[DFT-r2SCAN] Ru (space group No. 194), pair of substitutional tantalum (replacing ruthenium) and interstitial carbon atoms, 96-site cell, d_pair = 4.55 Å, 1 host neighbor in common, CN(C–Ru) = 6: shortest C-Ru interatomic distance = 1.99 Å